## AuAsTe4 in C2/m, external pressure of 4.5 GPa
PET-OMat-S (machine-learned potential) results
minimum optical phonon frequency ω_min at the Γ point (imaginary modes negative): 45.11 cm^-1